Computed values

When the orthorhombic MgBaSi(010) surface in Pnma (7.1 Å thick layer) is calculated with rMS-RPBEl, the surface energy σ is 0.70 J/m².